Compound & Theory & Remark & n at 633 nm \\
\hline
a-In$_{0.57}$Ga$_{0.33}$Al$_{0.1}$O$_{1.5}$ & r2SCAN with HSE06's shift & a learned potential made the glass & 2.011 \\